Compound  Symmetry  Theory  Remark  Result
LaYRh4  F-43m  r²SCAN  metallic, and in good metals electrons carry most of the heat  bulk over shear modulus 2.93; longitudinal sound speed 4.80 km/s; transverse sound speed 2.33 km/s; mean sound speed 2.61 km/s; Debye temperature 296 K; minimum lattice thermal conductivity 0.76 W/(m K)
SrRh<sub>2</sub>H<sub>7</sub>  Cmmm  r²SCAN  -  formation energy -0.36 eV/atom
C28H34N4O2  P-1  r2SCAN+rVV10  -  field gradient Vzz (O) -14.9 ×10²¹ V/m²; field gradient's asymmetry (O) 0.36; quadrupole coupling size (O) 9.21 MHz; highest NQR line (O) 2.70 MHz
RbCuRhCl<sub>6</sub>  C2  r2SCAN+U+rVV10  -  electrons per atom (filled shells, Rb 4p) 6.0; band centre from the valence band top (filled shells, Rb 4p) -9.57 eV; electrons per atom (filled shells, Cu 3d) 9.3; band centre from the valence band top (filled shells, Cu 3d) -3.81 eV; electrons per atom (filled shells, Rh 4d) 7.6; band centre from the valence band top (filled shells, Rh 4d) -2.09 eV
SmCoGe2  Cmcm  r²SCAN  -  reflectance (450 nm) 41 %; reflectance (550 nm) 39 %; reflectance (633 nm) 41 %; reflectance (650 nm) 42 %
Mg<sub>8</sub>Cu<sub>2</sub>Au  C2/m  r²SCAN  -  width of hyperbolic range 0.00 eV; mean interband ε2 from 800 to 2500 nm 45
TaVO4  C2/m  r2SCAN+U  -  net magnetic moment 0.00 μB/atom
Sc<sub>4</sub>ZrGa<sub>5</sub>  P4/mmm  r²SCAN  -  wavelength (dip in reflectance) 700 nm; reflectance (dip in reflectance) 47 %
Ba2BiV2O7(PO4)  P21/c  r²SCAN  -  field gradient Vzz (Bi) -25.3 ×10²¹ V/m²; field gradient's asymmetry (Bi) 0.07; quadrupole coupling size (Bi) 258 MHz; highest NQR line (Bi) 43.0 MHz; field gradient Vzz (P) -4.19 ×10²¹ V/m²; field gradient's asymmetry (P) 0.47
TcBe<sub>22</sub>  Fd-3m  r²SCAN  -  colour CIELAB (L*) 79; colour CIELAB (a*) -5; colour CIELAB (b*) 5; colour CIELAB (C*) 7
Ca4Bi6O13  Amm2  r²SCAN  -  elastic constant (C11) 137 GPa; elastic constant (C12) 35.8 GPa; elastic constant (C13) 50.7 GPa; elastic constant (C22) 88.3 GPa; elastic constant (C23) 33.0 GPa; elastic constant (C33) 131 GPa
Zr<sub>2</sub>Nb<sub>4</sub>In<sub>3</sub>C<sub>3</sub>  C2/c  r²SCAN  -  mean Bader charge (Zr) 1.59 e; mean Bader charge (Nb) 1.19 e; mean Bader charge (In) -0.67 e; mean Bader charge (C) -1.97 e
Y4P3S  I4/mmm  r²SCAN  -  states at the Fermi level per eV per atom of its element (Y 4d) 0.32; states at the Fermi level per eV per atom of its element (P 3p) 0.068; states at the Fermi level per eV per atom of its element (S 3p) 0.040
Li<sub>2</sub>BaHfCl<sub>8</sub>  C2/m  r2SCAN+rVV10  -  hole mass (along a) 0.43 m_e; hole mass (along b) 32 m_e
Ba<sub>2</sub>GaNpO<sub>6</sub>  Fm-3m  HSE06  -  computed band gap 2.54 eV
PuNiP  P63/mmc  r²SCAN  -  states at Fermi level with spin-orbit coupling 1.59 per eV per atom